Computed values

## HfZrS4, sheet
HSE06@PBE results
IP: 7.00 eV

## In3Se2S, sheet
DFT (LDA) results
remark: doubtful
IP: 6.19 eV

## Sb2Se2Te, sheet
DFT-PBEsol results
remark: doubtful
IP: 4.98 eV

## CrSBr, sheet
DFT-r2SCAN results
IP: 6.59 eV

## Hf2SnS3Se3, sheet, +3% biaxial strain in its plane
DFT-r2SCAN results
IP: 6.52 eV

## GaS, sheet, on the lattice of GaSe
HSE06@PBE results
IP: 6.49 eV

## MnBi2Se2Te2, nanosheet
WC results
IP: 5.00 eV

## Hf2Se3S3, sheet
PBE+SOC results
remark: doubtful
IP: 5.64 eV